First-principles data

formula  method  remark  activation energy for migration of the As interstitial or interstitialcy along [001] [eV]  activation energy for migration of the As interstitial or interstitialcy along [1-30] [eV]
As diffusion along the Σ5 (310)[001] symmetric tilt grain boundary in fcc Rh  PBEsol  the same calculation in r2SCAN missed its lab check; may depend on the cell's width  1.42  1.72